Calculated properties

Calculations on a B2 LiTl(110) contact to orthorhombic Sb2S3(100) with r²SCAN+rVV10 with HSE06 band edges (remark: this method failed a lab check: a barrier's change between two metals on one substrate) yield a ΦBn of 0.34 eV and a ΦBp of 1.44 eV.
Calculations on a Ru2Si contact on CdTe(110) with r²SCAN with HSE06 band edges (remark: this method failed a lab check: a barrier's change between two contacts on one III–V crystal; this method failed a lab check: a barrier's change between two nitrides or other such compounds on Si or Ge) yield a ΦBn of 0.38 eV and a ΦBp of 0.86 eV.
With r²SCAN+rVV10 with HSE06 band edges, we obtain for Ni(111) bonded to NaCl(001) a ΦBn of 2.73 eV.
With r²SCAN with HSE06 band edges, we obtain for a Ta contact on Ga2AsP(001) (remark: this method failed a lab check: a barrier's change between two contacts on one III–V crystal; this method failed a lab check: a barrier's change between two nitrides or other such compounds on Si or Ge) a ΦBn of 1.07 eV and a ΦBp of 0.73 eV.
With r²SCAN with HSE06 band edges, we obtain for a Eu contact on GaN(000-1) (remark: this method failed its lab check) a ΦBn of 0.98 eV and a ΦBp of 2.17 eV.
Calculations on TiP on 6H-SiC(000-1) with r²SCAN with HSE06 band edges (remark: this method failed its lab check) yield a ΦBn of 1.50 eV and a ΦBp of 1.41 eV.
With r²SCAN+rVV10 with HSE06 band edges, we obtain for a hexagonal WC(11-20) contact to monoclinic Lu2WO6(100) (remark: this method failed a lab check: a barrier's change between two metals on one substrate) a ΦBn of 0.87 eV and a ΦBp of 3.87 eV.
With r²SCAN+rVV10 with HSE06 band edges, we obtain for an orthorhombic Ti3B4(001) contact to tetragonal ZnSnAs2(101) (remark: this method failed a lab check: a barrier's change between two metals on one substrate) a ΦBn of 0.20 eV and a ΦBp of 0.44 eV.
Calculations on a C49 ZrSi2(001) contact to zircon-type HfSiO4(110) with r²SCAN+rVV10 with HSE06 band edges (remark: this method failed a lab check: a barrier's change between two metals on one substrate) yield a ΦBn of 1.93 eV and a ΦBp of 5.36 eV.
Calculations on TiCo3 on SiGe(110) with r²SCAN with HSE06 band edges (remark: this method failed its lab check) yield a ΦBn of 0.63 eV and a ΦBp of 0.40 eV.
Calculations on a ScSe contact on SiGe(110) with r²SCAN with HSE06 band edges (remark: this method failed its lab check) yield a ΦBn of 0.75 eV and a ΦBp of 0.29 eV.
With r²SCAN with hybrid band edges, we obtain for amorphous ErNbO4 in contact with Si3Ge (remark: a learned potential made the glass; this method failed its lab check; 4f levels left out) a conduction band offset Ec(ErNbO4) − Ec(Si3Ge) of 0.683 eV and a valence band offset Ev(Si3Ge) − Ev(ErNbO4) of 3.765 eV.
Calculations on a tetragonal TiAl(001) contact to cubic Y2O3(110) with r²SCAN+rVV10 with HSE06 band edges (remark: this method failed a lab check: a barrier's change between two metals on one substrate) yield a ΦBn of 0.94 eV and a ΦBp of 4.74 eV.
With r²SCAN with HSE06 band edges, we obtain for a ScNi2Ga contact on β-Ga2O3(001) (remark: this method failed its lab check) a ΦBn of 0.03 eV and a ΦBp of 4.16 eV.
With r²SCAN+rVV10 with HSE06 band edges, we obtain for P63/mcm Zr5Si3(10-10) on Pm-3m Ca3PN(110) (remark: this method failed a lab check: a barrier's change between two metals on one substrate) a ΦBn of 0.77 eV and a ΦBp of 0.85 eV.
With r²SCAN with HSE06 band edges, we obtain for a Ru2P contact on AlN(10-10) (remark: this method failed its lab check) a ΦBn of 2.27 eV and a ΦBp of 3.34 eV.
With r²SCAN+rVV10 with HSE06 band edges, we obtain for Fm-3m Au(111) on P-31m BaSb2O6(10-11) (remark: this method failed a lab check: a barrier's change between two metals on one substrate) a ΦBn of 1.49 eV and a ΦBp of 3.38 eV.
Calculations on a NbPt2 contact on BAs(110) with r²SCAN with HSE06 band edges (remark: this method failed its lab check) yield a ΦBn of 1.48 eV and a ΦBp of 0.28 eV.
Calculations on Mo(110) bonded to CeO2(110) with r²SCAN+rVV10 with HSE06 band edges yield a ΦBn of 0.54 eV.
Calculations on Pmmn Cu3Al(001) on P-3m1 ZrS2(0001) with r²SCAN+rVV10 with HSE06 band edges (remark: this method failed a lab check: a barrier's change between two metals on one substrate) yield a ΦBn of 0.23 eV and a ΦBp of 1.44 eV.
Measurements on Ag on GaAs find a Schottky barrier for electrons of 0.88 eV (n-type, typical value) and a Schottky barrier for holes of 0.44 eV (300 K, p-type). Calculations on an Ag contact on GaAs(100) with r²SCAN with HSE06 band edges (remark: this method failed a lab check: a barrier's change between two contacts on one III–V crystal; this method failed a lab check: a barrier's change between two nitrides or other such compounds on Si or Ge) yield a ΦBn of 0.77 eV and a ΦBp of 0.45 eV.
With r²SCAN with HSE06 band edges, we obtain for a Sr5Ge3 contact on SiGe(100) a ΦBn of 0.28 eV and a ΦBp of 0.76 eV.
Calculations on a Ta2Co contact on 3C-SiC(100) with r²SCAN with HSE06 band edges (remark: this method failed its lab check) yield a ΦBn of 0.59 eV and a ΦBp of 1.63 eV.
Calculations on Nb(110) bonded to polar orthorhombic hafnia-structured ZrO2(100) with r²SCAN+rVV10 with HSE06 band edges yield a ΦBn of 1.24 eV.
Calculations on Fe(110) bonded to La2SiO5(−101) with r²SCAN+rVV10 with HSE06 band edges yield a ΦBn of 2.42 eV.
With r²SCAN with hybrid band edges, we obtain for amorphous Tb0.7B0.3O1.5 in contact with GaN (remark: a learned potential made the glass; this method failed a lab check: barrier for electrons; 4f levels left out) a conduction band offset Ec(Tb0.7B0.3O1.5) − Ec(GaN) of 1.952 eV.
Calculations on an Y5Sn3 contact on Ge(111) with r²SCAN with HSE06 band edges (remark: this method failed its lab check) yield a ΦBn of 0.42 eV and a ΦBp of 0.23 eV.
Calculations on Re(0001) on Hf-ended SrHfO3(010) (orthorhombic perovskite structure) with r²SCAN+rVV10 with HSE06 band edges yield a ΦBn of 2.31 eV.
Calculations on Pd(110)/1L-GaSe with r²SCAN+rVV10 with HSE06 band edges (remark: this method failed a lab check: a barrier's change between two contacts, against spectra) yield a ΦBn of 1.181 eV and a ΦBp of 1.807 eV.
Calculations on TaSn2 on Ge(110) with r²SCAN with HSE06 band edges (remark: this method failed its lab check) yield a ΦBn of 0.59 eV and a ΦBp of 0.06 eV.
With r²SCAN with HSE06 band edges, we obtain for a CaSi contact on O-terminated diamond(111) (remark: this method failed its lab check) a ΦBn of 3.08 eV and a ΦBp of 2.22 eV.
Calculations on a ScSb contact on ZnO(0001) with r²SCAN with HSE06 band edges (remark: this method failed its lab check) yield a ΦBn of -1.02 eV and a ΦBp of 3.51 eV.